Task: estimate the r²SCAN result for SnF3 (space group Pm-3m) (no spin).
Answer: crystal density 3.76 g/cc, cohesive energy E_c 3.91 eV per atom and density of states at the Fermi level 0.164 per eV per atom

Task: estimate the r²SCAN result for Zr6Ta3Mo2C9 (space group I4/mmm).
Answer: crystal density 9.04 g/cc, energy relative to competing phases 24 meV per atom, cohesive energy E_c 7.71 eV per atom and density of states at the Fermi level 0.21 per eV per atom

Task: estimate the r²SCAN result for YF3 (yttrium fluoride) (space group Pm-3m).
Answer: crystal density 2.94 g/cc and cohesive energy E_c 6.06 eV per atom
In the lab, YF3 (Pnma) shows a cohesive energy of 6.14 eV per atom (heats of formation). In the lab, YF3 (orthorhombic YF3 type, Pnma) shows a density of 5.069 g/cm³ (X-ray density, X-ray diffraction).

Q: What does r²SCAN give for CePtBi (space group P63mc)?
A: The crystal density is 11.79 g/cc, the energy relative to competing phases is 88 meV per atom, the cohesive energy E_c is 5.01 eV per atom and the density of states at the Fermi level is 0.01 per eV per atom.

Q: What does GGA-PBE give for TiCl3 (titanium trichloride) (space group Cmcm)?
A: The crystal density is 2.07 g/cc, the energy relative to competing phases is 84 meV per atom, the cohesive energy E_c is 3.98 eV per atom and the density of states at the Fermi level is 0.78 per eV per atom.
As measured, TiCl3 (hexagonal) has a density of 2.64 g/cm³ (298 K). As measured, TiCl3 (phase not stated) has a cohesive energy of 3.93 eV per atom (heats of formation).

Q: What does r²SCAN give for ilmenite silver antimonate (space group R-3)?
A: The crystal density is 6.67 g/cc, the energy relative to competing phases is 19 meV per atom and the cohesive energy E_c is 3.92 eV per atom.

Task: estimate the r²SCAN result for SmMgZn2 (space group Fm-3m).
Answer: crystal density 6.27 g/cc, energy relative to competing phases -38 meV per atom and density of states at the Fermi level 0.35 per eV per atom

Task: estimate the r²SCAN result for K2AgCuF6 (space group I4/mmm).
Answer: crystal density 4.13 g/cc and cohesive energy E_c 3.62 eV per atom

Q: What does r²SCAN give for Na3VO4 (sodium orthovanadate) (space group Pmn21)?
A: The crystal density is 2.60 g/cc, the energy relative to competing phases is -82 meV per atom and the cohesive energy E_c is 4.75 eV per atom.
When Na3VO4 (cubic) is measured, the density is 2.722 g/cm³.

Q: What does r2SCAN+U give for Li2TiVO4 (space group P2/m)?
A: The crystal density is 4.04 g/cc.

Task: estimate the GGA-PBE result for CsMn4As3 (space group P4/mmm).
Answer: crystal density 5.32 g/cc, energy relative to competing phases 48 meV per atom, cohesive energy E_c 3.39 eV per atom and density of states at the Fermi level 0.21 per eV per atom

Q: What does GGA-PBE give for CuBeS2 (space group I-42d)?
A: The crystal density is 3.53 g/cc, the energy relative to competing phases is 75 meV per atom, the cohesive energy E_c is 3.90 eV per atom and the density of states at the Fermi level is 0.88 per eV per atom.

Task: estimate the r²SCAN result for UHfTa2C4 (space group R-3m) (no spin).
Answer: crystal density 14.05 g/cc, cohesive energy E_c 8.03 eV per atom and density of states at the Fermi level 0.479 per eV per atom

Q: What does r2SCAN+D4 give for PSF3 (space group P21/c)?
A: The crystal density is 2.18 g/cc and the energy relative to competing phases is -36 meV per atom.

Task: estimate the r²SCAN result for SrPa2O6 (space group C2/c).
Answer: crystal density 8.74 g/cc, energy relative to competing phases -99 meV per atom and cohesive energy E_c 7.35 eV per atom

Task: estimate the r²SCAN result for CaIrZn4 (space group Cmcm) (no spin).
Answer: crystal density 7.60 g/cc, cohesive energy E_c 2.79 eV per atom and density of states at the Fermi level 0.482 per eV per atom

Task: estimate the r²SCAN result for V2O3(OH) (space group Pm).
Answer: crystal density 4.47 g/cc, energy relative to competing phases 17 meV per atom, cohesive energy E_c 5.60 eV per atom and density of states at the Fermi level 0.32 per eV per atom

Task: estimate the r²SCAN result for Na3MgVO5 (space group C2/m).
Answer: crystal density 3.55 g/cc, energy relative to competing phases 149 meV per atom and cohesive energy E_c 4.70 eV per atom

Task: estimate the r2SCAN+rVV10 result for Rb2Ag2SiTe4 (space group P2/c).
Answer: crystal density 5.23 g/cc, energy relative to competing phases -3 meV per atom and cohesive energy E_c 3.11 eV per atom

Task: estimate the r2SCAN+rVV10 result for FeS (iron(II) sulfide) (space group R3m).
Answer: crystal density 4.51 g/cc, energy relative to competing phases 79 meV per atom, cohesive energy E_c 4.45 eV per atom and density of states at the Fermi level 0.06 per eV per atom
Measurements on FeS (phase not stated) find a cohesive energy of 792 kJ/mol (heats of formation). Measurements on FeS (troilite, P-62c) find a density of 4.8 g/cm³.

Q: What does r2SCAN+rVV10 give for Ge2SiO6 (space group Cm)?
A: The crystal density is 4.59 g/cc and the cohesive energy E_c is 5.50 eV per atom.

Task: estimate the r²SCAN result for LaBe2H7 (space group P1).
Answer: crystal density 2.99 g/cc, energy relative to competing phases 13 meV per atom and cohesive energy E_c 3.11 eV per atom

Task: estimate the GGA-PBE result for LaRhGe (space group P4/nmm).
Answer: crystal density 7.96 g/cc, cohesive energy E_c 5.32 eV per atom and density of states at the Fermi level 0.35 per eV per atom

Task: estimate the r²SCAN result for USi2B2 (space group P4/mmm).
Answer: crystal density 8.33 g/cc, energy relative to competing phases 92 meV per atom, cohesive energy E_c 5.75 eV per atom and density of states at the Fermi level 0.46 per eV per atom

Task: estimate the r²SCAN result for Tm4MgS7 (space group P63).
Answer: crystal density 5.36 g/cc and energy relative to competing phases 59 meV per atom

Task: estimate the r²SCAN result for Hf3AlN (space group Cmcm).
Answer: crystal density 11.55 g/cc, energy relative to competing phases -35 meV per atom and density of states at the Fermi level 0.46 per eV per atom
Experiment gives Hf3AlN (phase not stated) a density of 11.2 g/cm³ (ceramic).

Q: What does r²SCAN give for YNiPt2 (space group Cmcm)?
A: The crystal density is 13.16 g/cc, the energy relative to competing phases is 122 meV per atom, the cohesive energy E_c is 5.82 eV per atom and the density of states at the Fermi level is 0.63 per eV per atom.

Task: estimate the r²SCAN result for Mn3IrH (space group Pmm2).
Answer: crystal density 10.04 g/cc, energy relative to competing phases 73 meV per atom, cohesive energy E_c 4.05 eV per atom and density of states at the Fermi level 0.16 per eV per atom

Task: estimate the r²SCAN result for HoHgCd (space group Immm).
Answer: crystal density 11.26 g/cc, energy relative to competing phases 59 meV per atom and density of states at the Fermi level 0.59 per eV per atom

Q: What does r2SCAN+rVV10 give for PbMgSiTe4 (space group I-4)?
A: The crystal density is 5.66 g/cc, the energy relative to competing phases is 64 meV per atom and the cohesive energy E_c is 3.23 eV per atom.

Task: estimate the r²SCAN result for Pt6BeAl (space group Fm-3m).
Answer: crystal density 17.50 g/cc, energy relative to competing phases 98 meV per atom, cohesive energy E_c 5.67 eV per atom and density of states at the Fermi level 0.68 per eV per atom

Task: estimate the GGA-PBE result for Ba2Bi3F13 (space group P1).
Answer: crystal density 6.32 g/cc, energy relative to competing phases 40 meV per atom and cohesive energy E_c 4.36 eV per atom